{"compound": "gaseous SeO(OH)2", "system": "name: dihydroxooxoselenium", "method": "binary-encounter-Bethe (BEB) theory on G0W0 levels//ωB97X-D3(BJ)", "remark": "not checked against measurements", "electron collisional ionisation rate coefficient in a Maxwellian plasma with kT_e = 2 eV [m³/s]": 1.1e-16, "electron collisional ionisation rate coefficient in a Maxwellian plasma with kT_e = 3 eV [m³/s]": 1.1e-15, "electron collisional ionisation rate coefficient in a Maxwellian plasma with kT_e = 5 eV [m³/s]": 8.6e-15, "electron collisional ionisation rate coefficient in a Maxwellian plasma with kT_e = 10 eV [m³/s]": 5.1e-14}